DFT results

r2SCAN molecular dynamics gives the recoil ejection of F from the surface of AlN(10-10), with one F on each top Al and one H on each top N (kick along the outward normal to the F atom, which has 1 F-Al bond to the surface and is outermost, 0.93 nm² cell at 0 K, one trajectory after a recoil of 7.99 eV) an E<sub>⊥</sub>(F) at t = 6.2 fs of 6.39 eV, an E<sub>⊥</sub>(F) at t = 13.44 fs of 4.35 eV, an E<sub>⊥</sub>(F) at t = 20.64 fs of 3.00 eV, an E<sub>⊥</sub>(F) at t = 31.14 fs of 1.88 eV, an E<sub>⊥</sub>(F) at t = 44.64 fs of 1.24 eV and an E<sub>⊥</sub>(F) at t = 59.64 fs of 0.93 eV.